{"compound": "MnFe6Co", "space_group": "Pmm2", "method": "r2SCAN", "density of states within about 0.2 eV of the Fermi energy [states/eV per atom]": 0.672, "electron spin polarization in an energy window around EF [%]": -60.55, "largest local spin magnetic moment μ_spin [μ_B]": 3.371}
{"compound": "HgGaSe2", "space_group": "I4/mcm", "system": "under 8 GPa pressure", "method": "LDA", "density of states within about 0.2 eV of the Fermi energy [states/eV per atom]": 0.385}
{"compound": "SrIn", "space_group": "Cmcm", "method": "PBEsol", "density of states within about 0.2 eV of the Fermi energy [states/eV per atom]": 0.546, "avg. Fermi velocity vF [10⁵ m/s]": 5.231, "polycrystalline shear modulus in the Voigt-Reuss-Hill approximation [GPa]": 17.23, "E_Hill [GPa]": 43.11, "E − E(R-3m) [meV per atom]": -114.7, "ν_VRH": 0.251}
{"compound": "Nb4W5", "space_group": "P-3m1", "method": "HSE06", "density of states within about 0.2 eV of the Fermi energy [states/eV per atom]": 0.500}